formula; space group; method; D(EF) [per eV per atom]
Ga6AgLa; P4/mmm, tetragonal; r2SCAN; 0.21
InRhNb; Immm, orthorhombic; r2SCAN; 0.39
Fe17Sc2C2; C2/m, monoclinic; r2SCAN; 0.41
TlPd6Sc; P4/mmm, tetragonal; r2SCAN; 0.55
Al5Fe2Hf; I4/mmm, tetragonal; r2SCAN; 0.48
Ir6ZrSc; P4/mmm, tetragonal; r2SCAN; 1.00
Ir2CoV; P4/mmm, tetragonal; r2SCAN; 0.58
Zn6Cu5Pt; Immm, orthorhombic; r2SCAN; 0.26
NbNiPt2; Pmmn; r2SCAN; 0.48
AuNi2La4; Cc, monoclinic; r2SCAN; 0.86
SnCr2Rb3Br9; P-3m1, trigonal; r2SCAN+U+rVV10; 0.093
Zn4Au8Ba; I4/mmm, tetragonal; r2SCAN; 0.28